Simulation summary

Compound & Symmetry & Case & Functional & Calculated band gap [eV] \\
\hline
trigonal BaAl$_2$V$_2$O$_8$ & P$\bar{3}$, #147 & in the unit cell of BaAl$_2$Zr$_2$O$_8$ & revPBE0 & 3.42 \\
SrCu4Sn2 & I4/mcm & -1.2% biaxial strain in the (001) plane & HSE12s & 0.00 \\
monoclinic TaNb$_2$BiO$_{10}$ & Cm, #8 & at 8 GPa & r2SCAN & 1.64 \\
monoclinic XeC$_2$O$_4$F$_2$ & C2/m, #12 & -3% biaxial strain parallel to (100) & HSE06+D3(BJ) & 5.46 \\